Calculated properties

crystal	space group	case	functional	remark	result
Ag<sub>2</sub>Cu<sub>4</sub>As<sub>2</sub>Se<sub>3</sub>S<sub>5</sub>	#8	-	HSE06	doubtful: it includes the strain energy of another functional's geometry	energy of mixing from AgCu2AsS4 and AgCu2AsSe4 in the I-42m structure 5.211 meV/atom
La<sub>2</sub>Pt<sub>3</sub>InGa<sub>4</sub>	#115	Pt<sub>i</sub>[0], 30 atoms per supercell	GGA-PBEsol	-	density of states within about 0.4 eV of the Fermi level 0.507 states/eV per atom